Computed values

[rev-vdW-DF2] MeSH adsorbed on bare C54-TiSi2(001), molecular adsorption, coverage 0.64 nm⁻² (remark: the thin slab distorts; the surface is metastable, as it has a lower form): shortest S-Ti bond length between adsorbate and surface = 2.56 angstrom
[r2SCAN+rVV10] adsorbed COS on clean TiN(100), molecular adsorption, coverage 0.86 nm⁻²: shortest S-Ti bond length between adsorbate and surface = 2.60 angstrom, shortest O-Ti bond length between adsorbate and surface = 2.10 angstrom, shortest C-N bond length between adsorbate and surface = 1.39 angstrom, largest adsorption-induced change in S-C bond length = 0.167 angstrom, largest adsorption-induced change in C-O bond length = 0.119 angstrom
[rev-vdW-DF2] EtSH adsorbed on bare Ti(0001), coverage 0.84 per nm², intact (remark: the program warned about an electronic state; at best metastable, as a reacted form is lower in r2SCAN+rVV10): shortest S-Ti bond length between adsorbate and surface = 2.46 angstrom